{"compound": "Ta3Mo3S5NSe6", "system": "free-standing 2D crystal, middle pair", "method": "r²SCAN", "remark": "doubtful: the cells may differ in a second way, such as a distortion that only some of them made, so their differences needn't come from the stated change", "DOS near EF (about ±0.4 eV) [states/eV per atom]": 0.419}
{"compound": "NbMoPt2Al4", "space_group": "Pmm2", "method": "HSEsol", "DOS near EF (about ±0.4 eV) [states/eV per atom]": 0.466}
{"compound": "Fe5Si3", "space_group": "Im-3m", "method": "rev-vdW-DF2", "DOS near EF (about ±0.4 eV) [states/eV per atom]": 0.635, "spin polarization near the Fermi level [%]": 22.91, "maximum site-projected spin moment [μ_B]": 2.378, "experiment": "Fe5Si3 (D8_8 (Mn5Si3 type), P63/mcm): ordered moment 1.55 μB (for Fe, 0 K, 6g site)"}
{"compound": "A15 triniobium aluminide", "system": "Ag at the Nb position, 1-in-24 replacement", "method": "PBEsol", "DOS near EF (about ±0.4 eV) [states/eV per atom]": 1.047}
{"compound": "HfPtSe2Te2", "space_group": "P-3m1", "system": "Bi at the Te position, 1-in-8 replacement", "method": "HSE06", "DOS near EF (about ±0.4 eV) [states/eV per atom]": 0.168}
{"compound": "Y4Rh3Pd", "space_group": "P4/mmm", "system": "neutral Pd-on-Rh antisite defect (site 2 of 3), 32-atom host supercell", "method": "r²SCAN", "DOS near EF (about ±0.4 eV) [states/eV per atom]": 0.503}
{"compound": "Ta2Ni3Rh", "space_group": "Amm2", "method": "optPBE-vdW", "DOS near EF (about ±0.4 eV) [states/eV per atom]": 0.590}
{"compound": "hexagonal titanium diboride", "system": "Sn at the Ti position, 1-in-8 replacement", "method": "r2SCAN+SOC", "DOS near EF (about ±0.4 eV) [states/eV per atom]": 0.172}
{"compound": "ScAg2Sb", "space_group": "P4/mmm", "system": "neutral Sb-on-Sc antisite defect, 32-atom host supercell", "method": "rev-vdW-DF2", "DOS near EF (about ±0.4 eV) [states/eV per atom]": 0.337}
{"compound": "PdAu3Al", "space_group": "C2/m", "system": "neutral native Au interstitial, 30-atom host supercell", "method": "r²SCAN", "DOS near EF (about ±0.4 eV) [states/eV per atom]": 0.286}
{"compound": "CaCu5-type SrPt5", "system": "neutral Pt vacancy (6-fold site), 36-atom host supercell", "method": "HSE06", "DOS near EF (about ±0.4 eV) [states/eV per atom]": 0.527}
{"compound": "Hf4C2SbTe", "space_group": "P-6m2", "system": "Si substituting for C, 1 in 8", "method": "r²SCAN", "DOS near EF (about ±0.4 eV) [states/eV per atom]": 0.332}